First-principles data

According to PBEsol, a (10-10) surface slab of zirconium nitride (ZrN) (thickness ≈ 11 Å, C substituted for the outermost N) has a work function φ of 4.6 eV. At the SevenNet-0 (machine-learned potential) level, trigonal InAlPAs [P3m1] shows a GH of 26.40 GPa, a Young's modulus (Voigt–Reuss–Hill average) of 69.79 GPa, an elastic constant C11 of 101.1 GPa, an elastic constant C12 of 50.46 GPa, an elastic constant C13 of 42.77 GPa and an elastic constant C33 of 113.6 GPa. According to PBEsol, rhombohedral TiSiC2 (11-20) [R3m] (thickness t = 6.3 Å) has a mean nearest-neighbor separation of 1.876 Å, a geometric slab thickness excluding atomic radii of 4.984 Å and a minimum interatomic distance of 1.809 Å. According to r2SCAN, the (001) surface of MgTiN2 [Pnma] (10.7 Å film) has a valence band maximum below the vacuum level of 4.2 eV.